Computed values

Compound & Space group & Case & Functional & Calculated VBM–CBM gap [eV] & experiment \\
\hline
Ag$_{2}$CuAl$_{2}$ & I4/mmm & - & HISS & 0.0 & - \\
M-Nb$_{2}$O$_{5}$ & - & - & MGGAC & 2.2 & Nb2O5 (U3O8 type): band gap = 3.3 eV \\
TiNb$_{15}$ & Pm-3m & +1.6% (110) biaxial strain & MS1 & 0.0 & - \\
Hf$_{3}$S$_{2}$Se$_{2}$Te$_{2}$ & P3m1 & shear strain of +3.6% between the [1-100] and [0001] directions & HSE06+D3(BJ) & 0.0 & - \\